Calculated properties

Compound, Symmetry, Theory, Remark, Mixing energy relative to Ag₂ClI and Ag₂BrI in the P4mm structure [meV/atom]
Ag₄BrClI₂, I4mm, LDA, doubtful: it includes the strain energy of another functional's geometry, -1.752